First-principles data

Q: What does SevenNet-0 (machine-learned potential) give for a neutral F vacancy (site 4 of 6) in AuSb2F12 [P-1] (30-atom cell, from the pure elements) (remark: doubtful: it includes the strain energy of another functional's geometry)?
A: The formation energy is 2.22 eV.

Q: What does HSE06+D3(BJ) give for a neutral Sn-on-Hf antisite defect in HfZr$_2$SnSe$_8$ [P$\bar{3}$m1] (48-atom supercell, elemental reference states) (remark: doubtful: it includes the strain energy of another functional's geometry)?
A: The formation energy is 3.80 eV.

Task: estimate the PET-OMAD-S (machine-learned potential) result for a neutral Mg vacancy in MgAg2AsS4 [I-4] (32-atom cell, from the pure elements).
Answer: formation energy 2.44 eV

Q: What does HSE give for a neutral H interstitial in HfMo2 [Fd-3m] (24-atom cell, Hf-rich) (remark: doubtful: it includes the strain energy of another functional's geometry)?
A: The formation energy is -0.33 eV.